Within r²SCAN, LaYPtCu [#38] is found to have an EFG asymmetry (La) of 0.29.
Within r²SCAN, NbV$_{2}$Ir [#131] is found to have an EFG asymmetry (V) of 0.24.
Within r²SCAN, Ni2Pd3Pt2 [C2/m] is found to have an EFG asymmetry (Ni) of 0.03, an electric field gradient V$_{zz}$ at Pt of 3.00 ×10²¹ V/m² and an EFG asymmetry (Pt) of 0.02.
GdMgAu [P-62m] was studied in r²SCAN, where its EFG asymmetry (Gd) equals 0.06.